Simulation summary

Formula & Symmetry & System & Functional & Remark & Result \\
\hline
beta-Ga$_2$O$_3$ & C2/m & (Li$_\text{i}$–Zn$_\text{Ga}$) defect complex, charge +2, spin 1, on the Ga site with 4 O at a mean 1.84 Å, about Cs symmetry, nucleus: Ga with 4 O at 1.83 to 1.86 Å, 3.25 Å from the atom with the most spin & DD-PBE0 on HSE06 geometries & the isotropic part lacks core polarization & isotropic ⁶⁹Ga hyperfine coupling a -21.7 MHz; axial ⁶⁹Ga hyperfine coupling b (A∥ = a + 2b) 0.43 MHz \\
InP(100)-(2×2), ending in P dimers with one H each & - & recoil ejection of H from the surface, kick along the outward normal to the H atom, which has 1 H-P bond to the surface and is outermost, 1.39 nm² cell at 0 K & RPBE on r²SCAN geometries & not checked against measurements & frozen-atom removal energy (to take neutral H far away with every atom frozen) 3.19 eV \\
HfZrO$_4$ & Pc & (Ti$_\text{Hf}$–N$_\text{O}$) defect complex, polar orthorhombic phase, Hf and Zr in alternate (001) planes, charge 0, spin 1/2, on the O site with 2 Hf and 1 Zr at a mean 2.11 Å, about C1 symmetry, nucleus: O with 2 Hf at 2.03 to 2.16 Å and 1 Zr at 2.16 Å, 2.69 Å from the atom with the most spin & r²SCAN on HSE06 geometries & this charge is never the stable one; in a test radical the isotropic part was over 25% off the all-electron value & isotropic ¹⁷O hyperfine coupling a -14.6 MHz; axial ¹⁷O hyperfine coupling b (A∥ = a + 2b) -7.24 MHz \\
a C vacancy near the interface of Al2O3 on 4H-SiC(0001) & - & 5.9 Å into the 4H-SiC from interface 2, the C face, (000-1), of 4H-SiC against Al2O3, at a site bonded to 4 Si & TASK & one site in one model; a metastable level in HSE06; the same calculation in HSE06 missed its lab check & transition level above valence band of 4H-SiC (0/-1) 2.60 eV; transition level above valence band of 4H-SiC (-1/-2) 2.39 eV \\